Compound	Symmetry	Case	Theory	Result
hcp Al	P6<sub>3</sub>/mmc	-	PBEsol	c-axis resistivity–mean free path product 4.351 10⁻¹⁶ Ω m²
GeC	-	freestanding sheet, double layer, interlayer rotation 180°, C at the Ge top site	HSE06	ionisation energy 5.33 eV
LiBiO<sub>3</sub>	R-3c	-	PBE	mean atomic volume 12.4 A^3/atom
cubic CsSnBr<sub>3</sub>	-	-	PBE	mean atomic volume 40.7 A^3/atom